Simulation summary

crystal, space group, method, least direct gap by G0W0 from r2SCAN [eV], excess of the least direct gap over the band gap by G0W0 from r2SCAN [eV]
tetragonal zinc metaborate, #82, G₀W₀@r²SCAN, 8.60, 0.41